First-principles data

Calculations on an atomically thin sheet of Re2Mo3S7Te3 [Cm, No. 8] (2 layers thick) with r2SCAN+D3(BJ) yield a N(E) within ~0.2 eV of EF of 0.164 states/eV per atom.
With HSE12s, we obtain for the (010) surface of ScHfAu4 [C2/m] (5.3 Å film) an E_vac − EF of 4.10 eV.